Computed values

crystal	symmetry	method	remark	net spin moment [Bohr magnetons per atom]
tetragonal Au4 Cr1 Pd4	I4/mmm, tetragonal	AM05	not the ground state	0.41